Relaxed structures from a DFT study of these cases:
- tricarbonyl(trimethylenemethane)ruthenium adsorbed on a full inhibitor layer of 3-hexyne (bound by hexyne + H* → C6H11*; 2.7 per nm²) on amorphous WO3 with 4.1 OH per nm² (a model of tungsten's native oxide)
- the reaction Ru(tmm)(CO)3 → Ru(tmm)(CO)2* + CO (Ru(tmm)(CO)3 = tricarbonyl(trimethylenemethane)ruthenium) at a full inhibitor layer of 3-hexyne (bound by hexyne + H* → C6H11*; 2.7 per nm²) on amorphous WO3 with 4.1 OH per nm² (a model of tungsten's native oxide)
- tricarbonyl(trimethylenemethane)ruthenium adsorbed on a full inhibitor layer of 3-hexyne (bound by hexyne + H* → C6H11*; 2.7 per nm²), less one molecule per cell, on amorphous WO3 with 4.1 OH per nm² (a model of tungsten's native oxide)
- the reaction O-H* + Ru(tmm)(CO)3 → O-Ru(CO)3(tmm·H)* (Ru(tmm)(CO)3 = tricarbonyl(trimethylenemethane)ruthenium) at a full inhibitor layer of 3-hexyne (bound by hexyne + H* → C6H11*; 2.7 per nm²), less one molecule per cell, on amorphous WO3 with 4.1 OH per nm² (a model of tungsten's native oxide)
- the reaction Ru(tmm)(CO)3 → Ru(tmm)(CO)2* + CO (Ru(tmm)(CO)3 = tricarbonyl(trimethylenemethane)ruthenium) at a full inhibitor layer of 3-hexyne (bound by hexyne + H* → C6H11*; 2.7 per nm²), less one molecule per cell, on amorphous WO3 with 4.1 OH per nm² (a model of tungsten's native oxide)

They can include metastable forms and reference structures, such as a clean host or a free molecule. Learned potentials proposed many of the starting structures, and made any amorphous part.

A slab (C31H52O78RuW24), relaxed in r2SCAN+rVV10 with the first 41 atoms held:
186
Lattice="13 0 0 -6.5 11.2583 0 0 0 32.5" pbc="T T F"
O 9.265 6.312 6
O 4.03 7.802 6.834
O 5.083 1.396 6.901
O 6.802 7.093 6.996
W 8.525 6.497 7.505
O 9.619 2.319 7.848
W 5.19 7.299 7.954
O -4.59 11.031 8.09
O 8.461 4.839 8.161
O -3.351 7.589 8.39
W 5.209 1.922 8.495
O -0.436 8.037 8.541
O 4.078 3.421 8.591
O 6.772 2.964 8.651
O 0 2.267 8.779
O 4.562 5.848 8.786
O 1.914 5.646 9.039
W 8.707 3.062 9.056
O 5.324 8.605 9.173
O 6.236 0.538 9.312
O -2.498 9.727 9.434
O 3.776 1.086 9.534
O 7.17 6.813 9.628
W -1.751 8.041 9.59
W 3.143 4.679 9.686
W -3.952 10.958 9.659
O -5.116 9.355 10.006
O -2.032 6.262 10.066
O 8.383 1.628 10.191
O 9.856 3.882 10.182
O 2.038 3.284 10.321
W 0.402 2.379 10.408
O 1.269 0.734 10.642
W 6.707 8.163 10.662
O -0.513 4.042 10.75
W 7.045 0.512 11.014
O 11.819 1.503 11.228
O 2.555 7.682 11.188
O 1.342 10.29 11.179
O 3.686 5.254 11.291
O -0.996 8.367 11.286
O 5.686 9.826 11.315
W -1.934 4.946 11.436
O 5.268 7.296 11.637
O 5.367 0.196 11.738
O -3.5 10.384 11.785
O 9.237 5.753 11.97
O 7.75 7.908 12.197
W 5.133 11.236 12.215
O -1.015 6.106 12.443
W 3.569 7.031 12.379
O 7.279 1.637 12.52
O 3.222 1.658 12.668
O 3.48 11 12.713
O 0.651 2.81 12.819
O 10.589 3.743 12.767
W 3.894 0.123 12.949
W -0.709 8.159 13.185
W 8.75 6.789 13.339
O -2.72 7.708 13.424
O 1.004 8.674 13.362
O 2.324 6.049 13.506
O 3.601 8.465 13.565
O -1.352 9.708 13.664
O 6.135 11.248 13.661
O 7.221 5.914 13.991
O 4.613 5.89 14.08
O 5.321 0.945 14.225
O 6.199 3.49 14.282
W 6.874 1.808 14.361
W 2.433 9.76 14.446
O 1.434 11.251 14.43
O 8.682 2.791 14.476
W 0.755 3.265 14.493
O 9.663 5.437 14.535
O 2.653 3.508 14.606
O -3.646 10.85 14.564
O 10.984 1.817 14.746
W 10.198 3.688 14.673
O -0.855 4.11 14.711
O -0.571 7.177 14.839
O 8.208 8.148 14.91
W 3.157 5.267 15.077
H -1.355 6.647 15.056
O 4.009 10.48 15.321
W 6.23 5.149 15.401
O 0.476 1.808 15.475
H 0.556 5.763 15.481
O 1.174 5.007 15.578
W -4.609 9.756 15.643
W 11.813 0.496 15.664
O 1.881 8.987 15.848
O 4.546 4.428 16.048
O 6.779 10.481 16.067
O 7.017 1.715 16.205
O 7.422 4.529 16.449
O 5.957 6.736 16.362
O 10.319 3.808 16.544
O 3.006 6.506 16.463
H 4.368 1.592 16.615
H -3.128 6.27 16.7
H -0.709 10.776 16.691
H 4.658 8.719 17.05
O -3.761 9.535 17.114
O 11.465 0.904 17.278
C 6.95 1.133 17.424
C -2.052 4.656 17.421
C -2.378 5.954 17.417
C 5.78 0.214 17.538
C 4.479 1.021 17.538
C 6.217 7.427 17.504
H 3.622 0.359 17.638
H 1.217 7.914 17.601
H -0.437 3.322 17.717
H 8.125 6.539 17.679
H 2.633 3.669 17.827
C 2.702 6.476 17.811
C 5.443 8.49 17.767
H -2.097 7.978 17.956
H 8.547 2.283 18.054
H 4.476 5.363 18.159
C -1.069 3.982 18.32
C 7.352 6.929 18.341
C -1.806 6.995 18.333
H -0.716 6.954 18.28
C 1.743 7.27 18.295
O 1.25 1.3 18.379
C 7.818 1.536 18.362
H 4.472 1.728 18.369
H -0.63 10.872 18.444
C 3.503 5.507 18.622
H 6.082 10.313 18.627
H -0.418 4.752 18.744
H 3.572 10.198 18.73
C 2.807 4.157 18.789
H 6.587 4.953 18.845
H 7.79 7.783 18.861
C 5.571 9.395 18.943
H 10.672 2.359 19.015
H 1.842 4.272 19.286
C 6.971 5.841 19.347
C -1.724 3.162 19.435
H 3.421 3.483 19.389
C 1.492 1.074 19.474
H -0.1 8.925 19.503
C 4.206 9.772 19.512
H 3.682 5.948 19.605
C 1.364 7.347 19.744
H 6.194 8.945 19.72
C 7.804 1.137 19.796
C -2.245 6.868 19.794
H 7.85 5.533 19.916
H -3.332 6.881 19.879
H 3.702 8.891 19.911
H -3.973 9.508 19.852
H 1.512 9.5 19.916
H -2.183 11.154 19.931
H 7.092 0.328 19.969
H 0.627 6.571 19.988
H 8.791 0.751 20.079
H -0.96 2.705 20.068
H 10.642 3.789 20.063
H 6.216 6.2 20.05
C 0.785 8.711 20.107
H -1.889 5.937 20.237
H 4.301 10.507 20.311
H 2.226 7.129 20.382
H -1.856 7.695 20.392
H 6.467 2.708 20.483
H 8.173 3.137 20.562
C 7.464 2.321 20.707
C -4.189 9.716 20.895
C 4.077 0.09 20.968
H 0.496 8.756 21.158
Ru 1.919 0.629 21.285
H -4.881 9.044 21.389
H 4.772 0.717 21.514
C -3.197 10.382 21.681
H 7.495 2.027 21.758
C 0.123 0.474 21.915
C 2.214 2.414 21.903
O 12.06 0.364 22.328
O 2.421 3.478 22.272
C -3.619 10.784 22.986
H -4.302 10.146 23.533
H 3.548 0.134 23.585

A slab (C31H52O78RuW24), relaxed in r2SCAN+rVV10 with the first 41 atoms held:
186
Lattice="13 0 0 -6.5 11.2583 0 0 0 32.5" pbc="T T F"
O 9.265 6.312 6
O 4.03 7.802 6.834
O 5.083 1.396 6.901
O 6.802 7.093 6.996
W 8.525 6.497 7.505
O 9.619 2.319 7.848
W 5.19 7.299 7.954
O -4.59 11.031 8.09
O 8.461 4.839 8.161
O -3.351 7.589 8.39
W 5.209 1.922 8.495
O -0.436 8.037 8.541
O 4.078 3.421 8.591
O 6.772 2.964 8.651
O 0 2.267 8.779
O 4.562 5.848 8.786
O 1.914 5.646 9.039
W 8.707 3.062 9.056
O 5.324 8.605 9.173
O 6.236 0.538 9.312
O -2.498 9.727 9.434
O 3.776 1.086 9.534
O 7.17 6.813 9.628
W -1.751 8.041 9.59
W 3.143 4.679 9.686
W -3.952 10.958 9.659
O -5.116 9.355 10.006
O -2.032 6.262 10.066
O 8.383 1.628 10.191
O 9.856 3.882 10.182
O 2.038 3.284 10.321
W 0.402 2.379 10.408
O 1.269 0.734 10.642
W 6.707 8.163 10.662
O -0.513 4.042 10.75
W 7.045 0.512 11.014
O 11.819 1.503 11.228
O 2.555 7.682 11.188
O 1.342 10.29 11.179
O 3.686 5.254 11.291
O -0.996 8.367 11.286
O 5.688 9.828 11.319
W -1.936 4.946 11.437
O 5.268 7.298 11.638
O 5.365 0.193 11.731
O -3.502 10.381 11.779
O 9.236 5.752 11.969
O 7.753 7.91 12.195
W 5.139 11.239 12.22
O -1.015 6.104 12.444
W 3.569 7.032 12.38
O 7.274 1.636 12.519
O 3.217 1.66 12.654
O 3.486 11.004 12.718
O 0.64 2.804 12.825
O 10.586 3.742 12.77
W 3.892 0.127 12.939
W -0.708 8.161 13.185
W 8.748 6.788 13.338
O -2.719 7.703 13.426
O 1.004 8.68 13.363
O 2.317 6.056 13.505
O 3.602 8.469 13.564
O -1.355 9.708 13.662
O 6.142 11.249 13.668
O 7.213 5.921 13.984
O 4.607 5.888 14.072
O 5.316 0.945 14.21
O 6.198 3.49 14.279
W 6.869 1.806 14.364
W 2.435 9.764 14.443
O 1.437 11.255 14.432
O 8.68 2.775 14.489
W 0.749 3.266 14.498
O 9.651 5.43 14.533
O 2.646 3.512 14.596
O -3.648 10.852 14.551
W 10.193 3.683 14.676
O -0.861 4.11 14.72
O 10.991 1.814 14.754
O -0.567 7.179 14.839
O 8.21 8.145 14.909
W 3.151 5.27 15.075
H -1.351 6.648 15.054
O 4.015 10.482 15.327
W 6.224 5.154 15.394
O 0.488 1.812 15.492
H 0.551 5.762 15.49
O 1.17 5.005 15.582
W -4.595 9.754 15.637
W 11.823 0.492 15.666
O 1.887 8.991 15.845
O 4.537 4.431 16.044
O 6.798 10.483 16.078
O 6.967 1.703 16.209
H 4.28 1.744 16.444
O 7.422 4.538 16.436
O 5.935 6.738 16.355
O 10.304 3.806 16.546
O 2.995 6.511 16.458
H -3.085 6.288 16.673
H -0.943 10.848 16.695
H 4.603 8.703 17.054
O -3.726 9.536 17.096
O 11.5 0.906 17.286
C 4.312 1.22 17.4
C 6.789 1.152 17.433
C -2.08 4.645 17.438
C -2.366 5.953 17.413
C 5.548 0.324 17.509
H 3.4 0.634 17.508
C 6.189 7.437 17.494
H 8.123 6.604 17.648
H 1.216 7.942 17.586
H -0.503 3.285 17.817
C 2.688 6.491 17.805
C 5.398 8.487 17.763
H 2.502 3.696 17.896
H -1.994 7.969 17.93
H 8.43 2.2 18.116
H 4.326 1.971 18.192
H 4.426 5.315 18.153
H -0.695 6.871 18.335
C -1.781 6.978 18.338
C 7.338 6.954 18.321
C 1.737 7.299 18.283
C 7.642 1.508 18.404
C -1.162 3.949 18.388
H -0.969 11.027 18.447
C 3.468 5.513 18.626
H 6.031 10.325 18.583
C 2.714 4.2 18.842
H 6.614 4.95 18.771
H 3.54 10.218 18.785
H -0.53 4.703 18.862
H 7.751 7.805 18.865
C 5.543 9.405 18.926
H 10.514 2.338 18.977
H -4.776 10.764 19.14
H 1.763 4.375 19.349
C 6.984 5.83 19.297
C 11.097 3.128 19.446
H 3.305 3.515 19.452
H -0.107 8.962 19.451
C 4.202 9.792 19.543
H 3.683 5.973 19.593
C 1.365 7.398 19.732
H 6.193 8.971 19.687
H 1.071 1.098 19.794
C 7.543 1.13 19.84
C -2.293 6.903 19.779
H -3.372 7.051 19.821
C 1.798 0.297 19.875
H 7.873 5.528 19.854
H 1.496 9.554 19.866
H -2.656 9.882 19.901
H 6.827 0.319 19.977
H 10.426 3.76 20.032
H 6.231 6.158 20.016
H 0.637 6.619 19.998
H 3.708 8.92 19.974
H -1.195 2.654 20.13
C 0.774 8.764 20.066
H 8.514 0.753 20.183
H -2.075 5.933 20.227
H 4.339 10.536 20.331
C 3.082 0.578 20.436
H 6.154 2.694 20.427
H 2.233 7.204 20.369
H -1.826 7.67 20.401
H 7.849 3.144 20.605
C -2.592 10.684 20.628
C 7.14 2.321 20.716
H 0.478 8.825 21.115
H -1.646 10.794 21.145
C 3.094 1.523 21.508
H 2.401 2.355 21.479
O 7.691 7.921 21.688
H 7.11 2.039 21.77
C -4.975 9.012 21.789
H 4.018 1.69 22.047
Ru -4.379 10.816 21.974
C 0.489 0.259 22.684
O 12.507 0.709 23.061
C -3.47 10.534 23.633
O -2.888 10.391 24.607

A slab (C31H52O78RuW24), relaxed in r2SCAN+rVV10 with the first 41 atoms held:
186
Lattice="13 0 0 -6.5 11.2583 0 0 0 32.5" pbc="T T F"
O 9.265 6.312 6
O 4.03 7.802 6.834
O 5.083 1.396 6.901
O 6.802 7.093 6.996
W 8.525 6.497 7.505
O 9.619 2.319 7.848
W 5.19 7.299 7.954
O -4.59 11.031 8.09
O 8.461 4.839 8.161
O -3.351 7.589 8.39
W 5.209 1.922 8.495
O -0.436 8.037 8.541
O 4.078 3.421 8.591
O 6.772 2.964 8.651
O 0 2.267 8.779
O 4.562 5.848 8.786
O 1.914 5.646 9.039
W 8.707 3.062 9.056
O 5.324 8.605 9.173
O 6.236 0.538 9.312
O -2.498 9.727 9.434
O 3.776 1.086 9.534
O 7.17 6.813 9.628
W -1.751 8.041 9.59
W 3.143 4.679 9.686
W -3.952 10.958 9.659
O -5.116 9.355 10.006
O -2.032 6.262 10.066
O 8.383 1.628 10.191
O 9.856 3.882 10.182
O 2.038 3.284 10.321
W 0.402 2.379 10.408
O 1.269 0.734 10.642
W 6.707 8.163 10.662
O -0.513 4.042 10.75
W 7.045 0.512 11.014
O 11.819 1.503 11.228
O 2.555 7.682 11.188
O 1.342 10.29 11.179
O 3.686 5.254 11.291
O -0.996 8.367 11.286
O 5.68 9.827 11.323
W -1.934 4.95 11.432
O 5.27 7.296 11.64
O 5.367 0.204 11.736
O -3.495 10.378 11.781
O 9.24 5.765 11.955
O 7.757 7.915 12.189
W 5.127 11.238 12.222
O -1.014 6.102 12.442
W 3.57 7.036 12.381
O 7.306 1.605 12.544
O 3.216 1.659 12.644
O 3.476 11.008 12.732
O 0.664 2.786 12.789
O 10.567 3.736 12.756
W 3.888 0.128 12.945
W -0.702 8.166 13.186
W 8.758 6.792 13.332
O -2.711 7.707 13.432
O 1.009 8.685 13.366
O 2.33 6.054 13.506
O 3.605 8.474 13.567
O -1.35 9.712 13.663
O 6.126 11.249 13.671
O 7.209 5.934 13.968
O 4.616 5.892 14.069
O 5.302 0.951 14.22
O 6.229 3.488 14.264
W 6.863 1.796 14.369
O 8.692 2.77 14.519
W 0.763 3.253 14.46
O 9.645 5.429 14.506
W 2.441 9.754 14.471
O 1.423 11.234 14.478
O 2.665 3.495 14.571
O -3.656 10.861 14.557
W 10.201 3.683 14.657
O -0.842 4.1 14.661
O 10.991 1.82 14.767
O -0.547 7.183 14.835
O 8.203 8.154 14.894
W 3.173 5.243 15.064
H -1.334 6.678 15.099
W 6.247 5.154 15.38
H 0.572 5.759 15.427
O 4.004 10.493 15.355
O 0.49 1.803 15.455
O 1.183 4.997 15.54
W -4.615 9.759 15.633
W 11.822 0.5 15.685
O 1.907 8.94 15.859
O 4.574 4.387 15.999
O 6.765 10.458 16.075
O 6.984 1.695 16.215
O 7.466 4.552 16.406
O 5.924 6.712 16.368
O 10.371 3.89 16.523
O 3.036 6.428 16.501
H -3.18 6.337 16.69
H -0.22 10.516 16.794
H 4.552 1.068 17.022
H 4.447 8.569 17.045
O -3.767 9.512 17.096
O 11.514 0.943 17.3
C -1.922 4.799 17.275
C -2.303 6.083 17.277
C 7.286 1.033 17.361
H -0.303 3.443 17.436
H 2.701 3.512 17.55
C 6.102 7.418 17.515
H -1.73 8.109 17.478
C -0.194 11.203 17.649
H 8.852 2.338 17.713
H 8.125 6.858 17.695
H 1.381 7.863 17.758
C 5.241 8.415 17.768
C 4.91 0.521 17.897
C 2.76 6.316 17.851
C -1.641 7.181 18.049
O 1.579 1.004 18.149
C 8.312 1.476 18.097
C -0.805 4.19 18.057
H 4.527 5.177 18.141
H -0.576 6.973 18.142
H -2.304 10.984 18.105
H -0.072 4.967 18.281
C 7.274 7.027 18.357
C 1.859 7.134 18.404
H 0.144 10.629 18.512
C 2.853 3.89 18.563
C 3.533 5.257 18.576
H 4.926 1.215 18.741
H 6.897 4.897 18.65
H 4.588 10.138 18.8
H 7.527 7.89 18.979
C 5.29 9.318 18.962
H 6.281 9.785 19.043
H 11.026 2.703 19.115
H 3.47 3.156 19.085
H 1.88 3.934 19.054
C 7.089 5.79 19.243
C 1.578 0.918 19.288
C -1.286 3.517 19.343
H 9.81 0.784 19.421
C 8.727 0.949 19.427
C -2.249 7.395 19.437
H -3.321 7.567 19.361
H 3.669 5.582 19.609
H 1.764 11.239 19.626
H 8.003 5.612 19.814
C 1.452 7.099 19.846
H 0.369 8.972 19.827
H -0.439 3.092 19.885
H 6.267 5.923 19.948
H -1.804 8.26 19.935
H -1.79 4.23 19.998
H 0.55 6.482 19.96
H -2.096 6.521 20.074
H 4.024 8.059 20.194
C 4.955 8.619 20.284
H -4.234 9.379 20.273
H 8.824 2.908 20.366
C 1.157 8.487 20.406
H 2.041 9.124 20.365
H 2.211 6.605 20.457
H -2.347 10.917 20.478
C 8.377 1.929 20.552
H 7.296 2.067 20.618
H 5.736 7.914 20.569
H 4.841 9.345 21.091
Ru 1.6 0.719 21.195
C -4.628 9.758 21.207
C 3.727 0.024 21.403
C -0.297 0.75 21.421
H 0.824 8.431 21.444
H 8.743 1.566 21.514
O 11.569 0.746 21.581
C 1.908 2.555 21.627
H 7.54 9.214 21.638
O 2.121 3.646 21.907
H 4.349 0.689 21.989
C -3.75 10.482 22.073
C -4.383 11.105 23.194
H -5.21 10.597 23.674
H 2.702 0.504 23.825

A slab (C24H46O75W24), relaxed in r2SCAN+rVV10 with the first 41 atoms held:
169
Lattice="13 0 0 -6.5 11.2583 0 0 0 30" pbc="T T F"
O 9.265 6.312 6
O 4.03 7.802 6.834
O 5.083 1.396 6.901
O 6.802 7.093 6.995
W 8.525 6.497 7.505
O 9.619 2.319 7.848
W 5.19 7.299 7.954
O -4.59 11.031 8.09
O 8.461 4.839 8.161
O -3.351 7.589 8.39
W 5.209 1.922 8.495
O -0.436 8.037 8.541
O 4.078 3.421 8.591
O 6.772 2.964 8.651
O 0 2.267 8.779
O 4.562 5.848 8.786
O 1.914 5.646 9.039
W 8.707 3.062 9.056
O 5.324 8.605 9.173
O 6.236 0.538 9.312
O -2.498 9.727 9.434
O 3.776 1.086 9.534
O 7.17 6.813 9.628
W -1.751 8.041 9.59
W 3.143 4.679 9.686
W -3.952 10.958 9.659
O -5.116 9.355 10.006
O -2.032 6.262 10.066
O 8.383 1.628 10.191
O 9.856 3.882 10.182
O 2.038 3.284 10.321
W 0.402 2.379 10.408
O 1.269 0.734 10.642
W 6.707 8.163 10.662
O -0.513 4.042 10.75
W 7.045 0.512 11.014
O 11.819 1.503 11.228
O 2.555 7.682 11.188
O 1.342 10.29 11.179
O 3.686 5.254 11.291
O -0.996 8.367 11.286
O 5.673 9.826 11.31
W -1.936 4.947 11.433
O 5.275 7.289 11.632
O 5.364 0.205 11.726
O -3.496 10.384 11.773
O 9.24 5.764 11.969
O 7.755 7.912 12.196
W 5.125 11.235 12.214
O -1.017 6.101 12.445
W 3.575 7.03 12.373
O 7.3 1.597 12.557
O 3.214 1.672 12.626
O 3.471 11.002 12.723
O 0.662 2.784 12.787
O 10.556 3.737 12.754
W 3.886 0.144 12.934
W -0.709 8.162 13.184
W 8.751 6.792 13.344
O -2.713 7.701 13.44
O 1.009 8.678 13.353
O 2.325 6.064 13.503
O 3.626 8.474 13.545
O -1.353 9.711 13.648
O 6.138 11.231 13.653
O 7.209 5.924 13.979
O 4.612 5.89 14.07
O 5.295 0.952 14.204
O 6.227 3.48 14.304
W 6.861 1.787 14.393
W 2.439 9.743 14.429
O 8.685 2.757 14.544
W 0.757 3.259 14.457
O 9.645 5.419 14.532
O -3.665 10.868 14.535
O 1.423 11.225 14.484
O 2.658 3.507 14.571
O 11.003 1.81 14.698
W 10.199 3.673 14.66
O -0.846 4.108 14.651
O -0.557 7.191 14.846
O 8.205 8.152 14.906
W 3.156 5.258 15.063
H -1.353 6.699 15.104
O 4.006 10.486 15.321
W 6.227 5.165 15.394
H 0.556 5.762 15.427
O 0.486 1.813 15.461
O 1.17 5.003 15.536
W 11.809 0.498 15.65
W -4.62 9.773 15.621
O 1.941 8.913 15.82
O 4.553 4.418 16.024
H -0.728 10.55 15.994
O 6.768 10.491 16.068
O 6.951 1.666 16.244
O 7.434 4.584 16.449
O 5.925 6.752 16.35
O 10.397 3.809 16.521
O 2.995 6.462 16.479
H -3.316 6.154 16.844
H 4.596 8.736 17.041
O -3.769 9.577 17.085
C -0.815 10.572 17.079
O 11.457 0.939 17.256
H -1.655 11.218 17.339
H -0.227 3.485 17.374
C -1.957 4.692 17.353
H -1.058 9.562 17.405
H 1.292 10.374 17.445
C 7.354 1.194 17.45
C -2.447 5.933 17.452
C 6.165 7.449 17.493
H 2.638 3.584 17.659
H 8.026 6.474 17.731
H 1.217 7.845 17.658
C 0.471 11.035 17.744
C 2.682 6.38 17.822
C 5.383 8.507 17.754
H 8.268 3.006 17.896
H -2.298 7.968 17.973
C -0.775 4.126 18.07
H 4.469 5.294 18.141
C 8.041 2.01 18.263
H -0.109 4.952 18.33
C -1.926 7.013 18.346
H -0.836 7.052 18.282
C 1.731 7.168 18.332
C 7.285 6.963 18.359
C 3.483 5.374 18.589
H 5.94 10.359 18.612
C 2.835 3.989 18.654
H 7.776 7.83 18.805
H 0.386 10.937 18.826
C 5.517 9.401 18.938
H 3.461 10.08 18.872
H 11.194 2.496 19.038
H 6.474 5.053 19.018
H 3.499 3.286 19.161
H 1.889 4.024 19.197
C -1.127 3.301 19.308
C 6.841 5.985 19.45
H 9.585 1.323 19.539
C 8.539 1.644 19.621
H 3.628 5.752 19.603
H -0.078 8.808 19.637
C 4.167 9.669 19.598
H -0.228 2.846 19.729
H 6.213 8.984 19.668
C -2.345 6.867 19.812
C 1.329 7.166 19.778
H -3.428 6.795 19.9
H 8.002 0.778 20.018
H 0.564 6.396 19.952
H 3.741 8.744 19.991
H -1.595 3.913 20.078
H 7.678 5.732 20.101
H 6.049 6.418 20.065
H 8.98 3.681 20.213
C 0.776 8.508 20.246
H 1.529 9.292 20.167
H -1.917 5.969 20.26
H 2.173 6.876 20.411
H -2.018 7.728 20.399
H 4.263 10.383 20.418
C 8.45 2.809 20.603
H 7.411 3.101 20.771
H 0.447 8.454 21.285
H 8.892 2.548 21.566

A slab (C31H52O78RuW24), relaxed in r2SCAN+rVV10 with the first 41 atoms held:
186
Lattice="13 0 0 -6.5 11.2583 0 0 0 32.5" pbc="T T F"
O 9.265 6.312 6
O 4.03 7.802 6.834
O 5.083 1.396 6.901
O 6.802 7.093 6.996
W 8.525 6.497 7.505
O 9.619 2.319 7.848
W 5.19 7.299 7.954
O -4.59 11.031 8.09
O 8.461 4.839 8.161
O -3.351 7.589 8.39
W 5.209 1.922 8.495
O -0.436 8.037 8.541
O 4.078 3.421 8.591
O 6.772 2.964 8.651
O 0 2.267 8.779
O 4.562 5.848 8.786
O 1.914 5.646 9.039
W 8.707 3.062 9.056
O 5.324 8.605 9.173
O 6.236 0.538 9.312
O -2.498 9.727 9.434
O 3.776 1.086 9.534
O 7.17 6.813 9.628
W -1.751 8.041 9.59
W 3.143 4.679 9.686
W -3.952 10.958 9.659
O -5.116 9.355 10.006
O -2.032 6.262 10.066
O 8.383 1.628 10.191
O 9.856 3.882 10.182
O 2.038 3.284 10.321
W 0.402 2.379 10.408
O 1.269 0.734 10.642
W 6.707 8.163 10.662
O -0.513 4.042 10.75
W 7.045 0.512 11.014
O 11.819 1.503 11.228
O 2.555 7.682 11.188
O 1.342 10.29 11.179
O 3.686 5.254 11.291
O -0.996 8.367 11.286
O 5.666 9.82 11.3
W -1.937 4.945 11.436
O 5.29 7.272 11.618
O 5.351 0.238 11.722
O -3.48 10.353 11.769
O 9.251 5.811 11.991
O 7.754 7.957 12.227
W 5.128 11.233 12.203
O -1.007 6.102 12.443
W 3.584 7.028 12.366
O 7.321 1.569 12.566
O 3.475 11.013 12.718
O 3.137 1.577 12.765
O 0.618 2.836 12.771
O 10.553 3.757 12.76
W 3.901 0.071 12.965
W -0.667 8.143 13.169
O 1.053 8.645 13.333
W 8.766 6.842 13.359
O 2.322 6.109 13.512
O -2.691 7.74 13.464
O 3.686 8.493 13.507
O -1.261 9.714 13.62
O 6.155 11.248 13.631
O 4.603 5.874 14.035
O 7.219 5.985 13.988
O 5.314 0.941 14.211
O 6.264 3.47 14.278
W 6.882 1.774 14.4
W 0.731 3.296 14.442
W 2.481 9.726 14.408
O 8.694 2.74 14.536
O 2.631 3.53 14.525
O 9.638 5.44 14.541
O 1.441 11.192 14.499
O -3.512 10.668 14.591
O 11.017 1.823 14.704
W 10.182 3.695 14.681
O -0.878 4.128 14.701
O -0.531 7.171 14.834
H -1.324 6.656 15.048
W 3.156 5.256 15.054
O -4.671 8.182 15.103
O 4.029 10.493 15.311
O 0.511 1.832 15.431
W 6.231 5.161 15.364
H 0.556 5.8 15.409
O 1.16 5.028 15.51
W 11.85 0.499 15.608
O 2.027 8.834 15.779
W -4.514 9.789 15.844
H -0.577 10.436 15.836
O 4.559 4.385 15.966
O 6.815 10.457 16.022
O 6.93 1.651 16.258
O 5.846 6.747 16.278
O 10.291 3.792 16.538
O 7.415 4.598 16.453
O 3.018 6.372 16.545
C 2.695 0.958 16.679
O 3.335 1.884 16.709
H -2.824 6.33 16.71
H 4.389 8.653 16.937
H -0.335 9.088 16.933
C -0.5 10.166 16.887
H 1.593 10.559 17.134
O 11.561 0.932 17.226
C 6.02 7.455 17.417
O -3.818 9.554 17.432
H -1.46 10.378 17.359
C 7.124 1.13 17.496
C -2.146 4.536 17.531
C -2.263 5.871 17.519
C 0.651 10.895 17.572
H 1.492 3.775 17.734
H 7.926 6.567 17.688
C 5.166 8.462 17.669
C 2.788 6.247 17.893
H 3.927 4.433 17.973
H 2.019 8.185 18.041
H -0.788 3.031 18.135
H 7.325 3.033 18.302
C 7.135 7.006 18.301
H -1.796 7.791 18.286
H 3.586 10.619 18.296
C 7.293 1.971 18.529
C 3.149 4.938 18.541
H 4.857 0.766 18.564
C -1.513 3.706 18.593
C -1.737 6.751 18.614
C 2.281 7.281 18.578
H 6.07 10.101 18.609
H 0.71 10.617 18.626
H 9.942 2.205 18.661
C 1.929 4.033 18.699
H -0.674 6.534 18.774
H 7.567 7.884 18.782
C 5.28 9.377 18.841
H 6.245 5.11 18.872
H 2.18 3.105 19.21
C 4.015 10.152 19.184
C 10.455 2.875 19.348
H -0.971 4.358 19.276
H 1.152 4.533 19.276
C 6.675 5.993 19.348
C 4.164 0.904 19.379
C 1.132 0.406 19.456
H 3.777 1.909 19.49
H 3.577 5.157 19.522
H -1.134 9.759 19.541
O 0.31 1.201 19.605
H 3.26 9.509 19.629
Ru -3.877 10.535 19.621
H 5.635 8.835 19.722
H 9.708 3.517 19.822
H -3.545 6.89 19.795
C -2.503 6.602 19.93
H 4.242 10.951 19.892
C 7.44 1.553 19.96
H 7.516 5.668 19.963
H 5.922 6.427 20.01
H 6.908 0.616 20.138
H 10.942 2.272 20.115
C 2.135 7.254 20.074
H 8.493 1.343 20.182
H 0.095 7.95 20.218
H -2.486 5.573 20.289
H 1.284 9.242 20.325
H 1.904 6.243 20.418
C -1.81 10 20.35
C 4.281 0.09 20.539
H 3.106 7.499 20.528
C 1.077 8.208 20.608
C -4.766 9.18 20.577
H 5.884 2.852 20.734
H -2.081 7.237 20.709
H 7.506 3.534 20.846
C 6.931 2.611 20.933
H -1.792 9.342 21.209
O 7.753 8.482 21.359
C 3.18 0.238 21.456
H 2.747 1.223 21.59
H 1.03 8.168 21.698
H 7.007 2.262 21.963
H -3.364 10.85 22.325
